Computed values

WC predicts that WO3 (Pm-3m) (+1.6% uniaxial strain along [001]) (remark: without LO-TO splitting) has a highest Γ-point phonon frequency of 599 1/cm. HSE06@PBE predicts that an ultrathin sheet of SrBiSe2F (lattice parameters set to SrBiS2F values) has a theoretical band gap of 1.1 eV. PET-OMAD-S (machine-learned potential) predicts that Sr2ScTaO6 (P4/mmm, No. 123) has a B_0 of 157 GPa. GGA-PBEsol gives Nb2WMo2 (C2/m, No. 12) (under uniaxial strain of -1.2% in the [010] direction) a cell parameter a of 13.19 Å, a b of 4.435 Å, a c lattice constant of 2.782 Å, a calculated density of 11.58 g/cm3, a ⟨d_NN⟩ of 2.716 Å and a minimum first-shell distance around Mo of 2.700 Å. GGA-PBEsol gives nickel oxide (NiO) (R-3m, No. 166) (under uniaxial strain of -1% in the [11-20] direction) (remark: doubtful) an effective mass of electrons of 0.90 m_e. WC predicts that MgAl2CGe (P3m1, No. 156) (at p = 1.5 GPa) has a theoretical band gap of 0.0 eV. SCAN gives YbScSi2 (Amm2, No. 38) ((100) in-plane biaxial strain of +1.5%) a near-Fermi-level density of states (DOS, window half-width ≈ 0.2 eV) of 0.534 states/eV per atom and an average Fermi velocity of 3.676 10⁵ m/s. GGA-PBE gives an ultrathin sheet of GeSSe (under an in-plane biaxial strain of -3%) (remark: doubtful) a strain-induced change in total energy of 21.01 meV atom⁻¹. r²SCAN predicts that ordered Zr0.5Ti2.5N2O3 (Cm, No. 8) (remark: doubtful: it includes the strain energy of another functional's geometry) has a formation enthalpy of -2.6 eV/atom. PBE+D3(BJ) gives ordered MoS0.25Se1.75 (P3m1, No. 156) an average volume per atom of 19 Å³/atom. PBE+U predicts that CdCoC2O6 (R-3) has a magnetization M of 0.3 Bohr magnetons per atom. r2SCAN+rVV10 predicts that Sc2AlBi3 (P-6m2) has a theoretical band gap of 0.0 eV. GGA-PBE predicts that BaMnAsBi (I4/mmm, No. 139) has a magnetization M of 0.0 Bohr magnetons per atom. GGA-PBE predicts that K2Hg2PSb (P-6m2) has an average volume per atom of 33 Å³/atom. GGA-PBEsol predicts that Fe2MnPt3Ni2 (Pmmm) (remark: not the ground state) has a formation enthalpy of -0.1 eV/atom. GW (G₀W₀@PBE) predicts that antifluorite lithium oxide has a theoretical minimum direct energy gap of 7.848 eV.